DFT results

## MgMoTeO6 [P312]
DFT-HSE06 results
lowest zone-centre optic mode frequency (negative when imaginary): -247.8 cm-1